First-principles data

PET-OMat-S (machine-learned potential) predicts that TiTaCoAl (space group Pmmm) has a bulk modulus of 150 GPa.
SevenNet-0 (machine-learned potential) predicts that orthorhombic intermetallic Fe2Pt3CoNi2 (space group Pmm2, orthorhombic) has a bulk modulus of 157 GPa.
MACE-MPA-0 (machine-learned potential) predicts that trigonal scandium yttrium nitride Sc2YN3 (space group P-3m1, trigonal) has a bulk modulus of 187 GPa.
GFN1-xTB (tight binding) predicts that wurtzite Si0.5Ge0.5 (space group P6_3mc, hexagonal) has a bulk modulus of 76 GPa.